Simulation summary

Task: estimate the PET-OMat-S (machine-learned potential) result for CoNiGeSi (P4mm) (+3% biaxial strain in the (100) plane, other dimensions held).
Answer: strain energy 22.71 meV atom⁻¹ and mean in-plane stress σ∥ (positive = tensile) 9.240 GPa